Task: estimate the r²SCAN ΔSCF result for the metal atom (of those within 4 Å) whose 1s level changes most at interstitial H (charge +1) in a-InGaZnO₄ cooled at a rate of 270 × 10¹² K/s (remark: not checked against measurements; a learned potential made the glass; without the cell's charged background, about 0.2 eV higher per unit of positive charge; some sites include a lasting rearrangement of the glass).
Answer: average Ga 2p binding energy shift for 12 sites occupied by Ga, with respect to the Ga average in the defect-free film 0.33 eV, ΔEB(Ga 2p) relative to the Ga average in the defect-free film (minimum of 12 Ga sites) -0.08 eV, highest Ga 2p core-level shift among 12 Ga sites, relative to the mean Ga 2p binding energy of the defect-free film 0.63 eV, mean Ga 2p core-level binding-energy shift over the 9 sites bonded to 4 O (relative to the Ga mean in the defect-free film) 0.36 eV, mean Ga 2p core-level binding-energy shift over the 3 sites bonded to 5 O (relative to the Ga mean in the defect-free film) 0.22 eV and average In 3d binding energy shift for 8 sites occupied by In, with respect to the In average in the defect-free film 0.27 eV

Q: What does HSE06 ΔSCF on r²SCAN geometries give for a boron atom occupying a gallium lattice site paired with the nitrogen self-interstitial in wurtzite gallium nitride (charge -1, atom: Ga with 5 N at 1.99 to 2.20 Å, 2.0 Å from the defect) (remark: such values missed their lab check, which had only other elements)?
A: The Ga 2p core-electron binding energy shift (ΔCEBE) relative to the pristine lattice is -0.76 eV.

Q: What does r²SCAN ΔSCF give for a silicon atom occupying a gallium lattice site paired with the oxygen self-interstitial in β-gallium oxide (charge -1, on the Ga site with 4 O at 1.84 to 1.87 Å, atom: Ga with 5 O at 1.87 to 1.99 Å, 1.9 Å from the defect) (remark: such values missed their lab check, which had only other elements)?
A: The Ga 2p BE shift referenced to the same crystallographic site in the pristine host is -0.70 eV, the Ga 2p core-level binding energy shift relative to the average over Ga sites in the perfect crystal is -0.66 eV, the initial-state contribution to the Ga 2p core-level shift relative to the same site in the perfect crystal is -0.73 eV and the core-hole screening component of the gallium 2p XPS chemical shift vs. the same crystallographic site in the defect-free crystal is 0.03 eV.

Q: What does LAK ΔSCF on r²SCAN geometries give for a Ga atom (with a share of the trapped electrons; neighbours O at 1.85, 1.87 and 1.90 Å; nearest metal In at 2.57 Å; 3.33 Å from the defect) at interstitial H (charge -1; as a hydroxyl; nearest metals Ga at 2.4 Å, Ga at 2.5 Å, Zn at 2.6 Å, Zn at 2.7 Å and In at 2.8 Å) in amorphous oxide with a metal composition of In:Ga:Zn = 1:3:2 (remark: not checked against measurements; a learned potential made the glass; metals trap two of the electrons, and in HSE06 such forms are almost never as stable as charge +1; without the cell's charged background, about 0.2 eV higher per unit of positive charge)?
A: The Ga 2p core-level binding energy shift relative to the Ga average in the defect-free film is -0.33 eV.